{"formula": "Rb2VCl3F", "sg": "Immm", "xc": "MACE-MPA-0 (machine-learned potential)", "remark": "not the ground state", "frequency of the lowest Γ-point optical mode (negative values denote imaginary frequencies) [cm⁻¹]": 39.10}
{"formula": "trigonal AlY₂LuO₆", "sg": "P3m1, trigonal", "xc": "MACE-MPA-0 (machine-learned potential)", "frequency of the lowest Γ-point optical mode (negative values denote imaginary frequencies) [cm⁻¹]": -81.89}
{"formula": "tetragonal ScAu₂NiB", "sg": "P4/mmm, tetragonal", "xc": "SevenNet-0 (machine-learned potential)", "frequency of the lowest Γ-point optical mode (negative values denote imaginary frequencies) [cm⁻¹]": -247.0}
{"formula": "Cu2CdSiSTe2Se", "sg": "Cm", "case": "+3.6% shear strain between [100] and [010]", "xc": "HSE06", "frequency of the lowest Γ-point optical mode (negative values denote imaginary frequencies) [cm⁻¹]": 45.29}
{"formula": "Rh3CuIn4", "sg": "P4/mmm", "xc": "r2SCAN", "frequency of the lowest Γ-point optical mode (negative values denote imaginary frequencies) [cm⁻¹]": 59.19}
{"formula": "BaBe2PAs", "sg": "I4mm", "xc": "SevenNet-0 (machine-learned potential)", "remark": "doubtful: it relaxed to a cell whose proportions differ from the given one's by over 8%", "frequency of the lowest Γ-point optical mode (negative values denote imaginary frequencies) [cm⁻¹]": 75.28}
{"formula": "rhombohedral BeCd₂ZnTe₄", "sg": "R3m, rhombohedral", "xc": "HSE06", "frequency of the lowest Γ-point optical mode (negative values denote imaginary frequencies) [cm⁻¹]": 28.35}
{"formula": "cubic Ba₂ScRuO₆", "sg": "Fm-3m, cubic", "xc": "SevenNet-0 (machine-learned potential)", "remark": "not the ground state", "frequency of the lowest Γ-point optical mode (negative values denote imaginary frequencies) [cm⁻¹]": 105.1}